Calculated properties

baddeleyite-type HfO2, Mg_Hf-W_Hf pair, charge +1, spin 1/2, about C1 symmetry, nucleus: O with 1 Mg at 2.16 Å and 2 Hf at 2.17 to 2.24 Å, with the most spin by DD-PBE0 on HSE06 geometries (remark: this charge is never the stable one) => a_iso(¹⁷O) -42.9 MHz, electron–nuclear dipolar coupling constant T for ¹⁷O (A∥ = A_iso + 2T) -127 MHz, ¹⁷O C_Q -15.0 MHz, ∫(ρ↑ − ρ↓) dV over the atom's Voronoi cell 0.868 electrons
zircon-type HfSiO4, Ge_Hf, charge +1, spin 1/2, about C1 symmetry, nucleus: Hf with 8 O at 2.06 to 2.37 Å, 2.16 Å from the atom with the most spin by hybrid DFT (HSE06) (remark: the isotropic part lacks core polarization) => hafnium-177 hyperfine interaction tensor eigenvalue closest to zero -15.5 MHz, hafnium-177 hyperfine interaction tensor eigenvalue with the middle absolute value -16.6 MHz, ¹⁷⁷Hf HFC principal value A_ii (greatest in magnitude) -17.4 MHz
monoclinic ZrO2 (P2_1/c, #14), Hf_Zr-Nb_Zr pair, charge -1, spin 1, about C1 symmetry, nucleus: Zr with 7 O at 2.07 to 2.26 Å, 3.43 Å from the atom with the most spin by PBEsol on HSE06 geometries (remark: hardly checked against measurements for such a metal; the isotropic part is numerically unsure by about 3 MHz; the isotropic part lacks core polarization) => isotropic ⁹¹Zr HFCC -4.11 MHz
gaseous YCp2(SH), name: bis(cyclopentadienyl)(sulfanyl)yttrium by G0W0@ωB97X-D3(BJ)//ωB97X-D3(BJ) (remark: not checked against measurements) => ionization energy of occupied level 1, counted from the highest, degenerate levels grouped 8.7 eV, ionization energy of occupied level 2, counted from the highest, degenerate levels grouped 8.7 eV, ionization energy of occupied level 3, counted from the highest, degenerate levels grouped 8.9 eV, ionization energy of occupied level 4, counted from the highest, degenerate levels grouped 9.1 eV, ionization energy of occupied level 5, counted from the highest, degenerate levels grouped 9.3 eV, ionization energy of occupied level 6, counted from the highest, degenerate levels grouped 12.5 eV
bulk InAs (F-43m) in which Sb substitutes for 6.25% of the As (N_Sb = 1.1×10²¹ cm⁻³), ordered neutral dopants, r2SCAN+rVV10 lattice parameters of the pristine host, spin-orbit coupling neglected by LAK on r²SCAN geometries (remark: not checked against measurements) => VBM shift upon doping, with host-core alignment 0.070 eV, VBM spectral weight 97 %, atom-projected weight of Sb at the valence band edge E_V 11 %, host-core-aligned shift of the conduction band minimum (CBM) with doping 0.088 eV, Bloch character retained by the conduction band edge 98 %, projection of the CBM state onto Sb 2.7 %
PbZrO3 (Pbam), K on Pb's site, on the 4h site with 8 O neighbours at a mean 2.73 Å by hybrid DFT (HSE06) => shortest K–O bond length, q = +3 2.66 Å, displacement of K from the lattice site in charge state +3 0.36 Å, shortest K–O bond length, q = -1 2.69 Å, displacement of K from the lattice site in charge state -1 0.29 Å
amorphous indium zinc oxide with an atomic In:Zn ratio of 1:3, O atom (bonded to 2 In and 2 Zn; 3.18 Å from the defect) at interstitial H (charge -1; as a hydroxyl; nearest metals Zn at 2.3 Å, Zn at 2.4 Å, Zn at 2.5 Å, Zn at 2.5 Å and Zn at 2.5 Å) by HSE06 on r²SCAN geometries (remark: such values missed their lab check; a learned potential made the glass; it may ionize in a larger cell; metals trap two of the electrons, and in HSE06 such forms are almost never as stable as charge +1) => ¹⁷O C_Q 2.10 MHz
pristine TiN (100) facet, Sn atom (bonded to 4 Cl) of intact adsorbed SnCl4, at a coverage of 0.86/nm² by PBEsol ΔSCF on r²SCAN+rVV10 geometries (remark: its lab check passed, but had no case like this; its calibration, in a metal, may not carry over) => Sn 3d5/2 binding energy (referenced to the Fermi level, calibrated to one measured line) 486.73 eV
Al0.75Sc0.25N:Ca,Ti (8.33 and 8.33 cat%, respectively), layered hexagonal structure with the layers fixed flat, cell and ions relaxed to zero stress, single Al28Sc12Ti4Ca4N48 SQS cell by DFT (LDA) (remark: not checked against measurements) => lattice parameter a 3.441 Å, unit-cell parameter c 4.273 Å
gas-phase protolysis transition state [GaF3···CH3C(O)OH]‡ leading to Ga(CH3C(O)O)F2 + HF, singlet PES by ωB97X-D3(BJ) => imaginary frequency magnitude 189 cm^-1, Hirshfeld partial charge summed over the first reactant's atoms -0.06 e
O2 adsorbed on Ru(0001) already carrying 5.9 Cl adatoms per square nanometre, cell cross-section 1.02 nm^2 by rev-vdW-DF2 => q_ads (Bader) -0.85 e, change in surface work function after adsorption 0.29 eV, top harmonic vibrational frequency of the adsorbed species 636 cm^-1
surface obtained by adding 11.2 N atoms per nm² to bare Cu(110), recoil ejection of N from the surface, primary knock-on atom N in the topmost position, 4 N–Cu bonds to the slab, directed along the normal toward vacuum, 0.72 nm² cell, 0 K by r²SCAN molecular dynamics (remark: this method missed its lab check on differences between elements' cohesive energies; from the kinematics of one elastic head-on hit from behind, so not a sputtering threshold) => E_min for He ions to deliver the threshold recoil 8.69 eV, E_min for Ne ions to deliver the threshold recoil 6.21 eV, E_min for Ar ions to deliver the threshold recoil 7.82 eV, E_min for Kr ions to deliver the threshold recoil 12.2 eV, E_min for Xe ions to deliver the threshold recoil 17.3 eV, threshold electron energy for knock-on ejection 37.0 keV
amorphous In-Ga-Zn-O (In:Ga:Zn = 1:4:1), Ga atom (bonded to 5 O; 3.53 Å from the defect) at interstitial H (charge +1; as a hydroxyl; nearest metals Ga at 2.4 Å, Zn at 2.5 Å, In at 2.6 Å, In at 2.8 Å and Zn at 3.4 Å) by DFT (r2SCAN) (remark: such values missed their lab check; a learned potential made the glass) => C_Q(⁷¹Ga) 8.7 MHz, quadrupolar asymmetry parameter η_Q 0.82
the reaction Si3H8* → SiH3SiH2* + SiH3* on Si-terminated NiSi2(111) precovered with 7.8 CO per nm², 1.15 nm² cell by harmonic transition-state theory on r²SCAN+rVV10//rev-vdW-DF2 (remark: the same calculation in rev-vdW-DF2 missed its lab check on clean surfaces' barriers; the layer has a lower arrangement that the search missed; counts from the reactant's rearranged layer; the top may be too high, as its layer is in a higher form than the reactant's; the layer is metastable; only an estimate, as no saddle converged) => log10 of the reactive uptake coefficient at 300 °C, excluding site blocking by the layer -14.8
AlInSeTe2 monolayer of the α-In2Se3 structure type, stacked Te-Al-Se-In-Te upward from the bottom, polar form = fourfold metal below, reversed form = fourfold metal above, evaluated at the polar form's lattice by HSE06 on r²SCAN+rVV10 geometries (remark: not checked against measurements) => calculated bandgap energy 1.92 eV
NbSi2 (P6222), C40 structure, in tension along [0001], other stresses relaxed by RPBE => σ_true at 1% tensile strain 3.76 GPa, σ_true at 2.5% tensile strain 8.81 GPa, σ_true at 5% tensile strain 15.9 GPa, σ_true at 7.5% tensile strain 21.2 GPa, σ_true at 10% tensile strain 25.4 GPa, σ_true at 12.5% tensile strain 29.0 GPa